DFT results

Calculations on a neutral phosphorus vacancy (V(P)) in Mg4P2Se (P4/mmm) (relative to the pure elements, supercell of 28 atoms) with DFT-LDA yield an E_form of 0.31 eV.
With PBE+D3(BJ), we obtain for ordered MoS1.5Se0.5 (P2/m) a calculated minimum direct energy gap of 1.289 eV.
Calculations on Ta2NbCN2 (Amm2) with DFT (PBE) yield a Nb–neighbour distance averaged over the 3 closest atoms of 2.067 Å.
With r2SCAN meta-GGA, we obtain for a silicon-on-aluminum substitution (Si(Al)) (12-fold site) in Al2Zn3Pt3 (Pm) (on 1 of 8 sublattice sites) a N(E) within ~0.4 eV of E_F of 0.270 states/eV per atom.
With PBE+D3(BJ), we obtain for ZrTiCl8 (P2) (remark: doubtful) an electron effective mass m* of 5.60 m_0.
Calculations on a free-standing 2D crystal of MoSeTe (R3m) (1-layer) with PBE+D3(BJ) (remark: doubtful) yield an ionization energy of 5.46 eV.
Calculations on an indium-on-calcium substitution (In(Ca)) in ordered Sr0.5Ca0.5F2 (R-3m) (-1.5% equibiaxial strain in (0001) ∥ cubic {111}, replacing 1 in every 4) with PBE0@PBE yield a calculated maximum gap around the Fermi energy of 5.074 eV, a calculated gap between the highest occupied and lowest unoccupied levels of 1.877 eV, a total magnetic moment per cell of 0.986 μ_B and a largest local magnetic moment (spin contribution) of 0.340 μ_B.
Calculations on a silver-on-copper substitution (Ag(Cu)) in MnCuO2 (P-1) (on 1 of 8 sublattice sites) with WC yield a total magnetic moment per cell of 0.000 μ_B and a largest local magnetic moment (spin contribution) of 3.419 μ_B.
Calculations on a free-standing 2D crystal of 3R-MoSSe (1-layer) with DFT-LDA (remark: doubtful) yield a CBM depth below vacuum of 4.35 eV.
With HSE06@PBE, we obtain for the (010) surface of SrSnS2 (P21/c) (11.7 Å film) a calculated VBM–CBM gap of 2.25 eV.
With vdW-DF-C09, we obtain for the (010) face of Ta2O5 (Pmmn) (6.5-Å-thick slab) an ionization energy of 5.42 eV.
Calculations on the (100) surface of RbO (Immm) (10.4 Å film) with r2SCAN meta-GGA yield an ionization energy of 2.13 eV.
With DFT (PBEsol), we obtain for Ga2InSc3N6 (Cm) an electron effective mass m* of 0.45 m_0.
With DFT (PBE), we obtain for the (10-10) face of YLu (R-3m) (7.0-Å-thick slab) (remark: doubtful: it includes the strain energy of another functional's geometry) a surface energy σ of 1.12 J m-2.
Calculations on a molybdenum-on-tungsten substitution (Mo(W)) in huebnerite WMnO4 (on 1 of 4 sublattice sites) with PBEsol+U yield a total magnetic moment per cell of 20 μ_B and a largest local magnetic moment (spin contribution) of 4.549 μ_B.
With DFT (PBEsol), we obtain for Ge substituting for Ga in In2GaP3 (I-4m2) (under -1% of biaxial strain in the (001) plane (on the ordered crystal's own axes), 1 in 5) a cell parameter a of 4.005 Å, a lattice parameter c of 17.54 Å, a mean distance between the dopant and its 4 nearest neighbours of 2.422 Å and a relative change in mean atomic volume of 0.518 %.